Calculated properties

m-hafnium(IV) oxide, Sn-W pair (Sn_Hf–W_Hf), charge +1, spin 1/2, about C1 symmetry, nucleus: Hf with 7 O at 2.03 to 2.23 Å, 3.43 Å from the atom with the most spin by HSE06 hybrid DFT (remark: hardly checked against measurements for such a metal; the isotropic part lacks core polarization) → principal ¹⁷⁷Hf hyperfine value (smallest in size) 24.7 MHz, principal ¹⁷⁷Hf hyperfine value (middle in size) 25.4 MHz, principal ¹⁷⁷Hf hyperfine value (largest in size) 28.0 MHz
a-In-Ga-Zn-O (In:Ga:Zn = 3:2:1) containing an O_i defect, site whose relaxed q = 0 state is a peroxy group, bonds in Å: first O to Ga 1.88 and In 2.26, second O to In 2.10 and 2.24 by DD-PBE0 (remark: a learned potential made the glass; not checked against measurements, and a related check on crystals missed; a single hole may be bound too weakly; one site in one model) → transition level below conduction band (0/-1) 0.51 eV, transition level below conduction band (-1/-2) 1.95 eV, transition level above valence band (0/-1) 2.77 eV, transition level above valence band (-1/-2) 1.33 eV
the reaction SiI2CH3* → SiICH3* + I* on Si-terminated HfSi(210) (axes b < c < a) by r2SCAN+rVV10//rev-vdW-DF2 (remark: the same calculation in rev-vdW-DF2 missed its lab check) → activation barrier from the adsorbed reactant 0.06 eV
RhCl(CO)2 adsorbed on the mixed aluminum/rhodium-terminated (110) face of RhAl already covered with 5.9 chlorine atoms per square nanometer, A = 1.01 nm² by r2SCAN+rVV10//rev-vdW-DF2 (remark: the same calculation in rev-vdW-DF2 missed its lab check on clean surfaces; an adsorbed state may be short-lived) → adsorption energy (negative if bound) -2.27 eV
protonolysis reaction SiH2(OCH3)2(g) + H2(g) → SiH3OCH3(g) + CH3OH(g) by CCSD(T)//ωB97X-D3(BJ) (remark: the same calculation in ωB97M-V missed its lab check on activation energies) → activation enthalpy at 298 K (from separated reactants, singlet path) 221.6 kJ/mol
Si-H scission by NH2O⁻ (aq., SiH(GeH3)2-H cluster for SiGe), 1 M etchant, 3 more waters treated explicitly, associative channel by LC-ωPBE-D3(BJ)/SMD//B3LYP-D4 (remark: this method missed its lab check) → Gibbs energy barrier at 25 °C (largest rise from the reactants or any minimum reached first) 78.7 kJ/mol, log10 of the Eyring rate per bond in s⁻¹ (25 °C, 1 mol/L of etchant) -1.0
first transition state in the aqueous cleavage of the Si-N bond of Si(OSiH3)(NH2)2-NHSiH3 (a cluster model of silicon oxynitride) by H3PO4 with H3O⁺, 3 further explicit waters, etchant at 1 mol/L, its parts already together, associative path; at this point: Si-O forms by ωB97M-V/SMD//B3LYP-D4 → Si-N Wiberg bond order (bond to the leaving group) 0.90, intrinsic atomic orbital charge on the central Si 1.85 e, intrinsic atomic orbital charge on the leaving N -1.17 e, Si-O Wiberg bond order (forming bond) 0.12
MgSiO3 in non-crystalline form, reaction Mg-O + NH3 → Mg-NH2 + H-O of one molecule with one Mg-O bond, single typical site, bond length 2.19 Å, first shell of target Mg: 6 O, of leaving O: 1 Si and 3 Mg, angles to the bond at O: 90°, 90°, 99° by r2SCAN+rVV10 (remark: a learned potential made the glass; other bonds change too; leaves out any barrier to the bond's final parting; a higher saddle may lie on the way) → zero-point correction to the transition-state energy (relative to the free gas and the empty glass) -0.04 eV
WS2 (space group P63/mmc), 2H polytype, in shear on (0001) along [2-1-10], other stresses relaxed by r2SCAN+rVV10 → shortest W-S distance (among the unstrained crystal's neighbours, at the highest stress) 2.4 Å, longest W-S distance (among the unstrained crystal's neighbours, at the highest stress) 2.41 Å
alpha-cristobalite SiO2 (101) surface carrying 4.9 × 10¹⁴ single silanols/cm², band of the O-C stretch of CH3 bonded to O (2 modes per cell) at the reacting site after the step O-H* + Si(nPr)(OMe)3 → O-Si(nPr)(OMe)2* + MeOH, simulation cell of 1.6 nm² by r2SCAN+rVV10 (remark: such values missed their lab check in r2SCAN+rVV10; the product may have lower forms) → harmonic wavenumber (intensity-weighted mean) 1090 cm-1, harmonic wavenumber with D in place of H 1099 cm-1
am-Ga2O3, Ga atom (bonded to 4 O; 3.34 Å from the defect) at an O vacancy (charge +2; the missing O was bonded to 3 Ga; nearest metals Ga at 1.7 Å, Ga at 2.0 Å, Ga at 2.8 Å, Ga at 3.3 Å and Ga at 3.3 Å) by LAK on r2SCAN geometries (remark: such values missed their lab check; a learned potential made the glass; includes a lasting rearrangement of the glass; the sign means little, as η is near 1) → quadrupole coupling C_Q of ⁷¹Ga 19.9 MHz
reaction S(O)2(OH)(OOH) + [SiH2(OH)(BH3)]⁻ = H2SO4 + [SiH2(OH)(OBH3)]⁻ (aqueous, as written), non-ionized species at 1 mol·L⁻¹ in pure water, solvent not modeled explicitly by DLPNO-CCSD(T)/CBS//B3LYP-D4 plus ωB97M-V/SMD solvation (remark: checked against only a few measurements) → Gibbs energy of reaction at 25 °C -508.9 kJ/mol
adsorbed AlH2(N(CH3)2) on Ni2Al3(10-11) with Al termination by rev-vdW-DF2 → shortest bond from adsorbate Al to surface Al 2.53 Å, shortest bond from adsorbate N to surface Al 2.02 Å, shortest bond from adsorbate H to surface Al 1.75 Å, Al-N bond length within the adsorbate 2.00 Å, longest C-N bond length within the adsorbate 1.49 Å, longest Al-H bond length within the adsorbate 1.80 Å
ferroelectric Pca2_1 ZrO2(001) film sandwiched between Mo(110) electrodes under short-circuit conditions, 8 cation planes thick, bcc Mo strained to fit the film, abrupt single-domain model, polarization counted from cubic fluorite, with 1/2 F added for each outermost cation at its top interface, at the top electrode by TASK on r2SCAN+rVV10 geometries (remark: the same calculation in r2SCAN+rVV10 missed its lab check; includes any change in the interface's bonding) → change in the electron barrier on polarization switching (pointing away from the electrode minus toward it) -0.08 eV
N_O in amorphous Ga-Zn oxide (Ga:Zn = 1:1), O site, originally CN = 3 with r(O–Ga) = 1.85, 1.86, 1.87 Å by r2SCAN meta-GGA (remark: a learned potential made the glass; not checked against measurements, and a related check on crystals missed; a single hole may be bound too weakly; one site in one model) → transition level below conduction band (+1/0) 1.32 eV, transition level below conduction band (0/-1) 0.91 eV, transition level above valence band (+1/0) 0.57 eV, transition level above valence band (0/-1) 0.98 eV
1T-hafnium(IV) sulfide (space group P-3m1, no. 164), I atom occupying a S lattice site, Δμi = 0 for all elements, relative to the elemental phases by HSE06 hybrid DFT (remark: not checked against measurements) → formation energy with Fermi level in mid gap 0.67 eV, most stable charge with Fermi level in mid gap 1 e, formation energy with Fermi level at valence band top (charge +1) -0.26 eV, formation energy with Fermi level at valence band top (charge 0) 1.46 eV
bare Rh(111), surface Rh atom (bonded to 9 Rh, and to Cl of the adsorbate; level with the adsorbate-free surface's top heavy atom; one of 5 alike) beside the adsorbed product of the step MoOCl4 → MoOCl3* + Cl*, coverage 1.01 per nm² by r2SCAN on r2SCAN+rVV10 geometries (remark: the product may have lower forms) → Bader charge of Rh (ground state) 0.09 e, Bader charge of Rh (with the core hole, counting its charge) -0.04 e, range of the initial-state Rh 3d5/2 shifts over the like atoms (highest less lowest) 0.11 eV
H3PO4-assisted hydrolysis of the Si-O bond of Si(CH2OH)(OH)2-OSiH3 in water (cluster model of a low-k film or silane monolayer), 1 M etchant, 3 more waters treated explicitly, associative channel by ωB97M-V/SMD//B3LYP-D4 (remark: this method missed its lab check; the change with temperature is unreliable) → Gibbs energy barrier at 80 °C (largest rise from the reactants or any minimum reached first) 89.0 kJ/mol, log10 of the Eyring rate per bond in s⁻¹ (80 °C, 1 mol/L of etchant) -0.3, Gibbs energy barrier at 160 °C (largest rise from the reactants or any minimum reached first) 107.7 kJ/mol, log10 of the Eyring rate per bond in s⁻¹ (160 °C, 1 mol/L of etchant) 0.0
cubic iridium (Ir) (space group Fm-3m, no. 225), random distribution of S on the Ir sublattice, N_defects/N_sites = 5.8/100, static ions, directional average by LDA + Kubo-Greenwood on PBEsol geometries (remark: not fully relaxed) → residual resistivity 28.0 μΩ cm, residual resistivity per defect concentration 4.9 μΩ cm per % of sites
adsorbate-free Ge(001)-(2x1), band of the antisymmetric As-H stretch of AsH2 bonded to Ge (one mode per cell) at the reacting site after the step AsH3(g) → AsH2* + H* (at the two atoms of one dimer (bare Ge and bare Ge)), simulation cell of 2.6 nm² by rev-vdW-DF2 (remark: not checked against measurements; the product may have lower forms) → infrared intensity (per cell, field normal to the surface) 4.0 km/mol
amorphous multicomponent oxide with In, Ga and Zn cations in a mole ratio of 1:4:1, O atom (neighbours Ga at 1.84 Å (which has 3 O), Ga at 2.11 Å (4 O), Ga at 2.16 Å (6 O), Ga at 2.19 Å (5 O); 2.23 Å from the defect) at an O vacancy holding one H (charge -1; as H on metal; the missing O was bonded to 1 In and 3 Ga; nearest metals Ga at 1.8 Å, Ga at 2.0 Å, In at 2.5 Å, Ga at 2.5 Å and Ga at 3.1 Å) by HSE06 ΔSCF on r2SCAN geometries (remark: not checked against measurements; a learned potential made the glass; metals trap two of the electrons, and in HSE06 such forms are almost never as stable as charge +1; without the cell's charged background, about 0.2 eV higher per unit of positive charge) → core-level O 1s binding-energy shift (relative to its element's mean in the defect-free film) -0.61 eV
aqueous half-reaction [WOF2(OH)2]⁻ + H2O + e⁻ ⇌ [WF2(OH)4]²⁻ by PBE0-D3(BJ)/SMD//B3LYP-D4 with 12 explicit outer waters (remark: the method's mean absolute error on like measurements is 0.19 V) → standard reduction potential vs SHE -1.25 V
Si vacancy defect near the (111) Si/SiO2 interface, 4-fold Si-coordinated site in Si, 3.8 Å away from interface 2, EF = EV(Si), μ from elemental Si by HSE06 hybrid DFT (remark: one site in one model; a nearby site is lower; a lower state of another sort isn't counted; includes a wider rearrangement of the stack; the defect moves or rebonds away from this site; not checked against measurements) → formation energy (charge 0) 3.62 eV
am-In2O3, O atom (bonded to 4 In; 3.99 Å from the defect) (the higher in shift of 2 such) at interstitial H (charge -1; as a hydroxyl; nearest metals In at 2.4 Å, In at 2.5 Å, In at 2.7 Å, In at 2.9 Å and In at 2.9 Å) by r2SCAN meta-GGA (remark: not checked against measurements; a learned potential made the glass; it may ionize in a larger cell; metals trap two of the electrons, and in HSE06 such forms are almost never as stable as charge +1; includes a lasting rearrangement of the glass; without the cell's charged background, about 0.2 eV higher per unit of positive charge; with the core hole its sign may differ) → initial-state O 1s binding-energy shift (relative to its element's mean in the defect-free film) 0.40 eV, initial-state O 1s binding-energy shift (relative to the same atom without the defect) 0.32 eV
cubic cobalt disilicide (CoSi2) (space group Fm-3m, no. 225), V_Si–O complex, O with 1 Si and 2 Co neighbors, including Si vacancy formation, chemical potentials from gaseous O2 for O and the pure element for Si by r2SCAN+rVV10 on rescaled r2SCAN geometries (remark: not checked against measurements) → solution energy (without zero-point energy) 0.89 eV, solution energy (with zero-point energy from r2SCAN) 0.93 eV
amorphous In-Ga-Zn oxide (In:Ga:Zn = 1:3:6), O atom (bonded to 1 Ga and 3 Zn; 3.70 Å from the defect) at interstitial H (charge +1; as a hydroxyl; nearest metals Zn at 2.4 Å, Zn at 2.4 Å, Zn at 2.5 Å, Ga at 2.6 Å and Zn at 2.6 Å) by HSE06 on r2SCAN geometries (remark: such values missed their lab check; a learned potential made the glass) → quadrupole coupling C_Q of ¹⁷O -4.46 MHz
wurtzite ZnS doped with 4.17% Cd on the cation sites, cell and ions relaxed to zero stress, one Zn46Cd2S48 SQS cell, single ferroelectric domain by DFT (PBEsol) (remark: not checked against measurements) → elastic constant C11 124 GPa, elastic constant C12 59 GPa, elastic constant C13 46 GPa, elastic constant C33 147 GPa, elastic constant C44 28 GPa
HCO adsorbed on Mo(110) precovered with 3.6 PF3 per nm², 1.12 nm² cell by optB88-vdW//rev-vdW-DF2 (remark: the same calculation in rev-vdW-DF2 missed its lab check on clean surfaces) → formation energy (against CH4(g), H2O(g) and H2(g)) 0.11 eV, change in adsorption energy from the clean surface (positive if weaker) -0.04 eV
atomic H adsorbed on Al-terminated θ-CuAl2(001) precovered with 16.4 H per nm², A = 1.83 nm² by rev-vdW-DF2 (remark: the surface itself rearranges; may include a further rebuilding of the surface) → shortest bond from adsorbate H to surface Cu 1.58 Å, shortest bond from adsorbate H to surface Al 1.80 Å
bulk HfF4 (space group C2/c), etch reaction HfF4(s) + 2 Hdmae(g) → HfF2(dmae)2(g) + 2 HF(g) (dmae = 2-dimethylaminoethoxide) by ωB97M-V//r2SCAN+rVV10 (remark: only r2SCAN+rVV10 has a lab check's verdict) → overall reaction energy per atom removed 2.29 eV
substitutional Rh at the Ti site 1.1 Å below the Si/Ti-terminated Ti5Si3(0001) surface by RPBE on rescaled rev-vdW-DF2 geometries (remark: the same calculation in rev-vdW-DF2 missed its lab check on pure metals) → substitution energy (Rh taken from solid Rh, Ti returned to solid Ti) -0.28 eV, segregation energy (from the like site 3.8 Å deep, negative if this site is favored) -0.06 eV
Si3N4 on polar-face Al0.25Ga0.75N, N atom (bonded to 3 Si at 1.70 to 1.78 Å; 1.8 Å from the defect's centre; 3.7 Å into the amorphous Si3N4 from the interface at the N face (000-1) of Al0.25Ga0.75N) at a Si dangling bond (backed by three N) (charge 0; spin moment 1 μB; 5.1 Å into the amorphous Si3N4 from the interface at the N face (000-1) of Al0.25Ga0.75N) in a stack by PBEsol ΔSCF on HSE06 geometries (remark: atoms' shifts narrowly missed their lab check; one small model of the interface; the mean of any spin-split line; includes this model's interface dipole) → core-level N 1s binding-energy shift (relative to the mean line inside the Al0.25Ga0.75N without the defect) -0.02 eV